OFR2 run on monoclinic ScBi2S4Br (C2/m, no. 12), neutral S_Br center, supercell of 48 atoms (remark: doubtful: differences from other cells or methods may come from unequal k-meshes, smearings or other settings) finished: largest spin moment on one atom = 0.554 μB
HSE06 run on (101)-oriented tetragonal Sn4SbAs2 surface (I-42m, no. 121), 10.5 Å thick layer finished: density of states within about 0.2 eV of the Fermi level = 0.455 states/eV per atom
HSE06 run on PbSnS2 (lead tin sulfide), slab cut parallel to the (10-10) plane, around 8 Å thick, {211} surface in the parent cubic setting, substitutional Hg on the outermost Pb sites finished: computed band gap = 0.6 eV
PBEsol run on Te2As2S, Sb_Te center (site 1 of 2) in a sheet, 1 of 12 replaced (remark: doubtful) finished: work function = 5.2 eV
r2SCAN run on SrCa2Au (P4/mmm), Ni substituting for Au, 1 in 8 finished: density of states within about 0.4 eV of the Fermi level = 0.831 states/eV per atom
r2SCAN run on (010)-oriented orthorhombic intermetallic VRh5 surface (Cmmm, no. 65), 16.9 Å thick layer finished: mean distance to the nearest neighbour = 2.596 Å, distance between the film's outermost nuclei = 14.83 Å, shortest distance between two atoms = 2.530 Å
PBEsol run on Na3Ba3PBi2 (P-62m), (10-10) surface, 21.7 Å film finished: surface energy = 0.6 J/m²
r2SCAN run on SrPd4Al8 (C2/m), Pt substituting for Pd, 1 in 8 finished: density of states within about 0.4 eV of the Fermi level = 0.268 states/eV per atom
r2SCAN run on monoclinic Sc5SbSe4 (C2/m, no. 12), S_Se center (site 1 of 2), 1 of 12 replaced finished: substitution energy = -0.5 eV
HSE06 run on Zr5Te4 (I4/m), (101) surface, 10.8 Å film (remark: doubtful: it includes the strain energy of another functional's geometry) finished: surface energy = 1.2 J/m²
HSE06 run on delta′-Ti2N, Nb_Ti center, 5% Nb doping finished: density of states within about 0.4 eV of the Fermi level = 0.316 states/eV per atom
SevenNet-l3i5 (machine-learned potential) run on monoclinic Cu2ZnSiS2Te2 (C2, no. 5), Sb_Te center, 1 of 8 replaced finished: substitution energy = 0.7 eV
WC run on tetragonal Mg2SiTe4 (I-42m, no. 121), As_Te center, 1 of 20 replaced (remark: doubtful: it includes the strain energy of another functional's geometry) finished: substitution energy = 1.3 eV
HSE06 run on (11-20)-oriented hexagonal intermetallic MoNiCu surface (P-6m2, no. 187), 6.1 Å thick layer finished: density of states within about 0.2 eV of the Fermi level = 0.753 states/eV per atom
r²SCAN+rVV10 run on (110)-oriented tetragonal intermetallic Ti4Co5Ag surface (P4/mmm, no. 123), 4.2 Å thick layer (remark: doubtful: it includes the strain energy of another functional's geometry) finished: surface energy = 2.2 J/m²
PBEsol+D3(BJ) run on K2NiF4-type Ca2SiO4 (I4/mmm), (100) surface, 7.1 Å film (remark: doubtful: it includes the strain energy of another functional's geometry) finished: surface energy = 1.7 J/m²
PBEsol+DMFT run on tetragonal intermetallic RuIrCuAl (P4mm, no. 99) finished: largest lasting moment of a d shell in the paramagnet = 0.172 μB, largest instantaneous moment of a d shell = 1.504 μB, mass enhancement of the quasiparticles = 1.098
r2SCAN run on GaAl3N2P2 (P3m1), (11-20) surface, 7.0 Å film finished: computed smallest direct gap = 1.827 eV
HSE06 run on HfTiNi2 (P21/m), (010) surface, 4.0 Å film (remark: doubtful: it includes the strain energy of another functional's geometry) finished: surface energy = 2.1 J/m²
HSE06 run on RbLaSe2 (R-3m), (11-20) surface, 17.6 Å film finished: ionization energy = 4.8 eV
HSE06 run on (11-20)-oriented rhombohedral CdZn2S2Se surface (R3m, no. 160), 5.9 Å thick layer finished: computed smallest direct gap = 3.118 eV
HSE06 run on monoclinic Ca2Nb3O8 (calcium niobium oxide) (C2/m, no. 12), neutral Va_O center (next to 2 Nb), 26 atoms per supercell, pure elements as reference (remark: doubtful: it includes the strain energy of another functional's geometry) finished: formation energy = 5.6 eV
r2SCAN run on tetragonal intermetallic Ni5Cu4 (I4/mmm, no. 139) finished: density of states within about 0.4 eV of the Fermi level = 0.953 states/eV per atom, spin polarisation near the Fermi level = -61.20 %, largest spin moment on one atom = 0.583 μB
r2SCAN run on Ti5Ta5W2 (C2/m) finished: density of states within about 0.4 eV of the Fermi level = 1.274 states/eV per atom